Q: What does BLYP give for chalcopyrite Ga0.5Al0.5N (remark: doubtful: it includes the strain energy of another functional's geometry)?
A: The total energy with respect to the P-4m2 structure is -2.91 meV/atom.

Task: estimate the GFN1-xTB (tight binding) result for ordered Ga0.5Al0.5P (R3m, rhombohedral).
Answer: total energy with respect to the P-4m2 structure 3.17 meV/atom

Q: What does SCAN+rVV10 give for ordered Hf0.5Zr0.5O2 (Cmmm, orthorhombic)?
A: The total energy with respect to the P-4m2 structure is 29.69 meV/atom.